Simulation summary

r2SCAN gives ordered CsLaS0.5Se1.5 (P3m1) a cell volume per atom of 35.5 A^3/atom. N12 predicts that B2In2PSb3 (P-4m2) has a cell volume per atom of 23.1 A^3/atom. LDA gives HfTe6TiV (P3m1) (+1.6% biaxial strain in (0001), no Poisson relaxation) a density of states N(E) averaged over approximately EF ± 0.2 eV of 0.596 states/eV per atom, a degree of spin polarisation around EF of 43.58 % and a maximum atom-resolved spin moment of 1.353 Bohr magnetons. LDA gives lithium metaarsenite (LiAsO2) (P2_1/m) (remark: doubtful: it relaxed to a cell whose proportions differ from the given one's by over 8%) a lowest Γ-point phonon frequency excluding acoustic modes (imaginary reported as negative) of 75.49 1/cm. SevenNet-l3i5 (machine-learned potential) predicts that MgNi2Ta (P4/mmm) (remark: without LO-TO splitting) has a top zone-centre optical mode of 228 1/cm. HSE06+D3 predicts that Bi3Sb2ScTe9 (P3m1) has a cell volume per atom of 33.0 A^3/atom. RPA@r2SCAN predicts that NbO6VZn (Cm) has a formation energy per atom of -2.34 eV/atom. HSE06 gives Au6TiZn (P4/mmm) (remark: doubtful: it relaxed to a cell whose proportions differ from the given one's by over 8%) a magnetic moment per atom of 0.25 μ_B/atom. OFR2 gives Cu5NiPt4 (P4/mmm) (remark: doubtful: it includes the strain energy of another functional's geometry) a formation energy per atom of -0.08 eV/atom. r2SCAN predicts that CuFeGe2La2 (P-6m2) has a cell volume per atom of 22.1 A^3/atom. PET-MAD-S 1.6 (machine-learned potential) predicts that As3Ga7N2P2 (R3m) has a formation energy per atom of -0.27 eV/atom. r2SCAN predicts that Cd4Hg2SeTe5 (Cm) (at 3 GPa) has a calculated minimum direct energy gap of 0.598 eV. optPBE-vdW gives K2HgSe2 (C2/m) an electron band mass of 0.36 m0. vdW-DF-cx predicts that AsCsO4Rb2 (I-42m) has an electron band mass of 0.43 m0. PET-OMat-S (machine-learned potential) predicts that cubic nickel diphosphide (Pa-3) has a bulk elastic modulus of 142 GPa. r2SCAN gives Mg3S2Te (Immm) (remark: doubtful) an electron band mass of 0.31 m0. PBEsol predicts that CoPd5 (R32) (biaxial ε∥ = -1%, (0001) plane) has a magnetic moment per atom of 0.65 μ_B/atom. HSE06 predicts that orthorhombic tungsten trioxide (Pbcn) (+2.4% axial strain in the [001] direction) has a calculated minimum direct energy gap of 2.881 eV. In experiments on unstrained WO3 (P21/c), the smallest direct gap is 3.5 eV (direct optical gap, photoelectrochemical). HSE06 gives NbTaTe8VW (Cm) (biaxial ε∥ = +4.5%, (100) plane) a magnetic moment per atom of 0.24 μ_B/atom. TM gives C14H14N4O6 (P-1) a calculated band gap Eg of 1.96 eV. PBEsol+DMFT gives ScMn2Al5 (I4/mmm) (+0.8% biaxial strain in the (001) plane) a largest paramagnetic-state d-shell local moment at long times of 2.674 Bohr magnetons and a largest instantaneous d-electron local moment of 3.048 Bohr magnetons. PET-OMAD-S (machine-learned potential) gives LaSi2Zn2 (P4/mmm) a stiffness matrix element C44 of 30.97 GPa, an isotropic Poisson ratio (VRH) of 0.301, a longitudinal sound velocity vl (polycrystalline) of 4.713 km s⁻¹, a polycrystalline transverse sound velocity of 2.514 km s⁻¹ and an elastic Debye temperature θD of 319.1 K. r2SCAN gives AgCO3 (R-3c) a unit-cell edge length a of 4.964 Å, a cell parameter along the c axis of 16.03 Å, a calculated density of 4.891 g/cm³, a mean nearest-neighbour (NN) spacing of 1.489 Å, a minimum first-shell distance around Ag of 2.294 Å and a largest Ag–ligand distance in the first coordination shell of 2.294 Å. HSE06 predicts that Ca6OY2 (Fm-3m) (using the Ca6Sc2O cell parameters) has a calculated band gap Eg of 0.00 eV.